First-principles data

adsorbed HCOOH on Mo(111) / r2SCAN+rVV10//rev-vdW-DF2 (remark: the same calculation in rev-vdW-DF2 missed its lab check on binding energies) / harmonic free energy of adsorption at 10 Pa and 200 °C -0.73 eV / harmonic free energy of adsorption at 10 Pa and 300 °C -0.47 eV / harmonic free energy of adsorption at 10 Pa and 400 °C -0.21 eV
intermediate in the aqueous oxidation of the Si-Ge bond of SiH(SiH3)2-GeH3 (a cluster model of SiGe) by H2O2, 3 further explicit waters, etchant at 1 mol/L, multistep oxidation; at this point: adduct / B3LYP-D4/C-PCM / r(Si–Ge_leaving) 2.559 Å / new-bond length d(Si–O) 1.950 Å / angle of the new bond relative to the bond to the leaving group 175 degrees
OH-terminated amorphous SiO2 (4.1 OH nm⁻²), HfCl4 adsorbed on a full inhibitor layer of (3-aminopropyl)triethoxysilane (bound by APTES + H* → SiC7H18NO2* + C2H6O; 1.4 per nm²), less one molecule per cell,, 1.45 nm² surface unit cell / HSE06-D3(BJ)//r2SCAN+rVV10 (remark: not checked against measurements; one patch of a glass that a learned potential made; the slab has a lower form) / non-dissociative adsorption energy (negative if bound) -1.83 eV
monoclinic HfO2 [P21/c], Ti on Hf's site next to interstitial N, charge +3, C1 symmetry, local vibrational mode: the 2nd highest of 2 / r2SCAN (remark: its lab check passed, but had no case like this; the structure may be metastable in r2SCAN; may lie within the host's longitudinal optical band) / harmonic vibrational frequency 855 1/cm / harmonic frequency calculated in the 96-atom host supercell 857 1/cm / harmonic vibrational frequency with the defect's ¹⁴N replaced by ¹⁵N 843 1/cm / harmonic wavenumber after ¹⁶O → ¹⁸O isotopic substitution of one oxygen atom 1.40 Å from the defect's nitrogen 847 1/cm
otherwise H-covered Si(001)-2×1 with rebonded SB steps, reaction B(CH3)3(g) → B(CH3)2* + CH3* (dissociative adsorption) at two neighbouring rebonded atoms at a step's foot (bare Si and bare Si), 4.73 nm² cell / transition-state theory on HSE06-D3(BJ)//r2SCAN+rVV10 (remark: r2SCAN+rVV10 missed its lab check on barriers) / lg(k/s⁻¹), adsorbed state → TS, at 800 °C 11.7 / lg(k/s⁻¹), adsorbed state → TS, at 1000 °C 11.8
EBCHDRu/N2O thermal ALD process for Ru on Ru(0001), doses: 10 Pa for 2 s then 100 Pa for 10 s, with 5 s purges, PhEt: ethylbenzene, chd: 1,3-cyclohexadiene / a mean-field microkinetic model on RPBE//rev-vdW-DF2 (worse than guessing on published processes) (remark: this model missed its lab check; the model has no sink for the precursor's carbon, so any that stays limits growth; no growth of Ru; that may be false, as this functional puts deposition too far uphill) / net GPC (Ru, 100 °C) 0.00 atoms/nm² / net GPC (Ru, 200 °C) 0.00 atoms/nm² / net GPC (Ru, 300 °C) 0.00 atoms/nm² / net GPC (Ru, 400 °C) -0.013 atoms/nm²
InGaZnO4 [P2/m], Si on Ga's site next to a vacancy of O, with its cations ordered, in its lowest form at each charge / HSE06 (remark: not checked against measurements) / relaxation volume at charge +1, Fermi level at the top of the valence band -7.4 Å^3 / trace of the relaxation volume tensor for q = +1, EF at the CBM -3.7 Å^3 / ∂E^f/∂ε_biax, (001) plane, tensile ε > 0, q = +1, EF = VBM 247 meV/% / strain coefficient of the formation energy for uniaxial stress along [100], tension positive, charge state q = +1, EF = VBM 65 meV/%
gaseous MoCl(NMe2), name: chloro(dimethylamido)molybdenum / ωB97M-V//ωB97X-D3(BJ) / ground-state spin multiplicity (2S + 1) 5
ruthenium monoaluminide [Pm-3m, cubic], one H atom captured by the Al monovacancy, H coordination: 1 Ru + 1 Al, one Ru relocated (Ru site → Al site) / PBEsol on rescaled r2SCAN geometries (remark: not checked against measurements; the lone vacancy reconstructs, with one Ru atom moved from its own site to a site of Al) / interstitial H–vacancy binding energy without zero-point correction (positive = attractive) 0.58 eV / zero-point-corrected vacancy binding energy E_bind of interstitial H (ZPE from r2SCAN, positive when binding is favorable) 0.64 eV
bixbyite diindium trioxide, Zn incorporated on the In sublattice neighboring the In vacancy, charge -1, spin 1/2, on the In site with 6 O at a mean 2.18 Å and the In site with 6 O at a mean 2.19 Å, about C1 symmetry, nucleus: O with 4 In at 2.16 to 2.26 Å, 3.62 Å from the atom with the most spin / r2SCAN on HSE06 geometries (remark: in a test radical the isotropic part was over 25% off the all-electron value) / ¹⁷O A_iso -5.93 MHz / A_dip(¹⁷O) (A∥ = A_iso + 2A_dip) -3.33 MHz
aqueous oxidation of the Si-H bond of Si-H at a corner of a ten-atom cage cut from silicon and capped with H, as on a (111) face (a cluster model of silicon) by HO2⁻, extra explicit H2O: 3, etchant: 1 mol/L, reaction type: multistep oxidation / LC-ωPBE-D3(BJ)/SMD//B3LYP-D4 (remark: this method missed its lab check) / Gibbs energy of activation at 25 °C taken as the largest increase from the reactants or any preceding minimum 114.4 kJ/mol / log10 k (Eyring, per bond, k in s⁻¹, 25 °C, 1 M etchant) -7.2
2H-tungsten(IV) sulfide, interstitial P, dopant-favourable growth limit, μ_P − μ_P(elemental) = 0 eV / r2SCAN+rVV10 with HSE06 band edges (remark: a lower state may be missing; not checked against measurements) / formation energy at the VBM for charge state +1 3.99 eV / formation energy at the VBM for charge state -1 3.88 eV / formation energy with the Fermi level at midgap 3.09 eV
the reaction RhF5* + AlH3F* → RhHF5* + AlH2F* on Rh(111) / harmonic transition-state theory on rev-vdW-DF2 (remark: this method missed its lab check on barriers; a much lower path may exist; only an estimate, as no saddle converged; further bonds break past the saddle) / log10 of the forward rate constant in s⁻¹ at 200 °C, per site at unit coverages -9.4 / log10 of the forward rate constant in s⁻¹ at 300 °C, per site at unit coverages -5.5 / log10 of the forward rate constant in s⁻¹ at 400 °C, per site at unit coverages -2.7
monoclinic ZrO2 [P21/c], Si on Zr's site next to a vacancy of O, in its lowest form at each charge / HSE06 (remark: not checked against measurements) / formation energy change ΔE_form at the VBM for defect charge +2 and a -1.5% hydrostatic change in cell volume -39 meV / formation energy change ΔE_form at the VBM for defect charge +2 and a +1.5% hydrostatic change in cell volume -5 meV / formation energy at -2% (001) biaxial strain relative to the unstrained crystal, charge state +2, Fermi level at the valence band maximum -642 meV / formation energy at +2% (001) biaxial strain relative to the unstrained crystal, charge state +2, Fermi level at the valence band maximum 186 meV / change in defect formation energy at -1% strain under uniaxial stress along [100], charge state +2, Fermi level at the VBM -72 meV / change in defect formation energy at +1% strain under uniaxial stress along [100], charge state +2, Fermi level at the VBM 58 meV
reaction of TiF2* with H* to form TiF* and HF* on Si-terminated C49-TiSi2(021) (cell with a < c < b) / harmonic transition-state theory on optB88-vdW//rev-vdW-DF2 (remark: the same calculation in rev-vdW-DF2 missed its lab check on barriers; the surface itself rearranges; the saddle is only one stage's, and another may be higher; DFT didn't follow the whole path) / log10 of the forward rate constant in s⁻¹ at 200 °C, per site at unit coverages -5.6 / log10 of the forward rate constant in s⁻¹ at 300 °C, per site at unit coverages -2.2 / log10 of the forward rate constant in s⁻¹ at 400 °C, per site at unit coverages 0.1
La-doped polar orthorhombic Hf0.5Zr0.5O2 (Pca2₁) with La on 6.25% of cation sites and charge-compensating vacancies on 1.56% of O sites, unstressed, disorder represented by a single Hf15Zr15La2O63 quasirandom cell / r2SCAN / direction-averaged clamped-strain static permittivity 24.7 / ε11^S (static, a = long axis) 21.7 / static dielectric constant along b at fixed strain 25.9 / static relative permittivity εr along the polar c-axis at constant strain 26.5
isolated neutral He–Lu atom pair, lowest-energy electronic solution found, classical scattering integral over the repulsive part of the pair potential, Lu impact on He at rest, energy as E_lab / scalar-relativistic r2SCAN (remark: not checked against measurements) / cross-section for nuclear stopping at an energy of 4471 eV 336 eV Å² / cross-section for nuclear stopping at an energy of 13414 eV 516 eV Å² / cross-section for nuclear stopping at an energy of 44713 eV 738 eV Å² / cross-section for nuclear stopping at an energy of 134140 eV 897 eV Å²
the gas-phase dissociative electron attachment e⁻ + SnH3I → SnH2I⁻ + H / ωB97M-V//ωB97X-D3(BJ) (remark: not checked against measurements) / thermochemical threshold at 0 K 0.41 eV
silicon dangling bond with two Si neighbors and one O neighbor, near the interface of a HfO2/SiO2 bilayer on Si(001), 0.6 Å into the Si from interface 1, the upper (001) face of Si against SiO2, total charge 0, reaction: Si-H → H in one of that atom's back bonds / HSE06 + transition-state theory with a kT/h prefactor (remark: one path at one site in one model; this method missed its lab check) / log₁₀ of the forward reaction rate (s⁻¹) including zero-point energy at 125 °C -14.4 / log₁₀ of the forward reaction rate (s⁻¹) including zero-point energy at 400 °C -3.0
reaction SiH3N(CH3)2* → SiH2N(CH3)2* + H* on Si-terminated ZrSi2(021) (axes c < a < b) / harmonic transition-state theory on RPBE//rev-vdW-DF2 (remark: DFT didn't follow the whole path) / log10(k_rev/s⁻¹) at 300 °C, per site at unit coverages -0.2 / base-10 logarithm of the reactive sticking coefficient at 300 °C -9.1
gas-phase reaction AsH2(NH2) → AsH2 + NH2 / a collision-limit estimate on ωB97M-V//PBE0-D3(BJ) (remark: not checked against measurements) / log10 of an upper bound on the high-pressure rate constant in s⁻¹ at 200 °C -11.8 / log10 of an upper bound on the high-pressure rate constant in s⁻¹ at 300 °C -6.6 / log10 of an upper bound on the high-pressure rate constant in s⁻¹ at 400 °C -3.1
a single Ta adatom on bare TiN(111), ending in Ti / rev-vdW-DF2 (remark: the same calculation in r2SCAN+rVV10 missed its lab check on metal adatoms) / E_ads (vs. isolated atom, negative = bound) -6.199 eV
solid Ir(C16H27)(C2H4)2 (C16H27 has SMILES Cc1c(C(C)C)c(C(C)C)[c-](C)c1C(C)C), hypothetical P21/c molecular crystal with 4 formula units in the primitive cell, packing taken from the Rh analog / r2SCAN+rVV10//rev-vdW-DF2 (remark: the same calculation in rev-vdW-DF2 missed its lab check on differences between like compounds) / magnitude of the static lattice energy (vibrations neglected) 120.3 kJ/mol / approximate solid-to-gas enthalpy change at 298 K (static energy change − 2RT) 115.3 kJ/mol
acid dissociation [Cu(C3H2O4)(H2O)3] ⇌ [Cu(C3H2O4)(OH)(H2O)2]⁻ + H⁺ in water, ligand, in any protonation state: malonate / PBE0-D3(BJ)/SMD//B3LYP-D4 with 12 explicit outer waters (remark: the same calculation in ωB97M-V/SMD missed its lab check; the method's mean absolute error on like measurements is 2.2 log units) / acid dissociation constant (pKa) at 25 °C 8.7
gaseous Mo2Cl10 in the saturated vapor over solid Mo2Cl10, molecular crystal, SG Pnma, 4 f.u./primitive cell / r2SCAN-D4//rev-vdW-DF2 (remark: the same calculation in rev-vdW-DF2 missed its lab check on differences between like compounds; melting and decomposition are ignored; the crystal's vibrations may need more k-points; the crystal's electronic state is unsure) / mole fraction at the temperature giving a vapor pressure of 1 Torr 0.00012
O vacancy with 2 added F atoms near the amorphous Al2O3/amorphous InGaZn4O7 interface, 5.2 Å from interface 1 on the amorphous Al2O3 side / r2SCAN (remark: one site in one model; a nearby site is lower; a lower state of another sort isn't counted; includes a wider rearrangement of the stack; a lower structure may be missing; not checked against measurements) / ΔE_pass relative to F2 molecules, EF at mid-gap of a-InGaZn4O7 (negative = exothermic) -5.90 eV / passivation energy by reaction with 2 HF molecules and release of H2, negative if exothermic, Fermi level at midgap of amorphous InGaZn4O7 -0.26 eV
transition state of the gas-phase silylation CoCp2 + SiH4 → Co(SiH3)Cp + CpH, quartet path / ωB97X-D3(BJ) / H···C separation in the nascent bond 1.44 Å / BO_Mayer(H–C) of the forming bond 0.42
gas-phase dissociation GaMe2Et → GaMeEt + CH3 / CCSD(T)//ωB97X-D3(BJ) (remark: not checked against measurements) / 0 K bond dissociation energy 3.25 eV
bare α-Al2O3 (0001) substrate, O atom (bonded to C; one of 3 alike) of intact adsorbed W(CO)6, adsorbed at a surface density of 0.73 × 10¹⁴ per cm² / r2SCAN ΔSCF on r2SCAN+rVV10 geometries (remark: its lab check passed, but had no case like this) / initial-state term of ΔEB(O 1s) relative to the substrate line 5.54 eV
one Cr atom on a perfect InSe monolayer without a substrate, at the lowest-energy site / r2SCAN+rVV10 / perpendicular distance from the mid-plane of the sheet 0.05 Å / Cr Bader charge 0.61 e / Hirshfeld spin population of Cr, N↑ − N↓ 3.77 μ_B / total magnetic moment 4 μ_B / distance of closest approach between Cr and Se atoms 2.47 Å / distance of closest approach between Cr and In atoms 2.70 Å
perovskite CaZrO3, (110) film at +2% biaxial strain, space group Pnma, pseudocubic axes a ≤ b / PBEsol (remark: the same calculation in PBEsol on the r2SCAN+rVV10 structure missed its lab check) / clamped-ion permittivity ε∞,a 4.70 / clamped-ion permittivity along the b axis 4.70 / ε∞ along c 4.65
gas-phase dissociation SiH3(hmds) → SiH3 + hmds, hmds: bis(trimethylsilyl)amido / PBE0-D3(BJ)//ωB97X-D3(BJ) (remark: not checked against measurements) / 0 K bond dissociation energy 4.39 eV